{"compound": "hydrogen interstitial (H_i) in a-InGaZnO4 quenched at a rate of 3 K/ps", "system": "sample #1, 168 atoms", "method": "HISS + transition-state theory with r2SCAN prefactors", "remark": "a learned potential made the glass; the activation energy is too high, to judge by measurements; corrected for the glass's own relaxation", "log10 of the defect's diffusivity in cm²/s (charge +1, at 100 °C)": -19.5, "log10 of the defect's diffusivity in cm²/s (charge +1, at 200 °C)": -15.4, "log10 of the defect's diffusivity in cm²/s (charge +1, at 300 °C)": -12.8, "log10 of the defect's diffusivity in cm²/s (charge +1, at 400 °C)": -11.0}